compound	space group	case	method	remark	result
N vacancy close to the Si3N4/GaN interface for the two polar orientations of GaN	-	1.4 Å into the GaN from interface 1, the Ga face, (0001), of GaN against Si3N4, at a site bonded to 4 Ga	TASK	one site in one model; shallow levels aren't counted	stable charge state at the VBM of GaN 1 e; q (EF at GaN CBM) -1 e
amorphous InGaO_x (In/Ga = 2/1)	-	O atom (bonded to 4 In; 3.08 Å from the defect) at an O vacancy holding one H (charge +1; as H on metal; the missing O was bonded to 2 In and 1 Ga; nearest metals In at 1.9 Å, In at 2.1 Å, Ga at 2.6 Å, Ga at 3.1 Å and Ga at 3.3 Å)	DFT (r2SCAN)	such values missed their lab check; a learned potential made the glass	¹⁷O quadrupole coupling C_Q (eQV_zz/h) 1.66 MHz; electric field gradient asymmetry parameter 0.71
alpha-quartz SiO2	P3_221, trigonal	S replacing O paired with a H interstitial defect (S_O–H_i), charge -1	DFT (r2SCAN)	-	Bader charge of one Si atom 3.5 Å from the defect center 3.08 e; mean Bader charge per atom for 2 O atoms lying 3.5 Å from the defect center -1.62 e; Bader charge of one O atom 4.0 Å from the defect center -1.62 e; Bader charge of one Si atom 4.1 Å from the defect center 3.23 e; Bader charge of one O atom 4.2 Å from the defect center -1.62 e; Bader charge of one O atom 4.5 Å from the defect center -1.62 e
the gas-phase dissociative ionization e⁻ + WCl5(OMe2) → WCl5⁺ + Me2O + 2 e⁻	-	-	ωB97M-V//ωB97X-D3(BJ)	not checked against measurements; far from the other functionals	thermodynamic energy threshold E_thr at 0 K 9.67 eV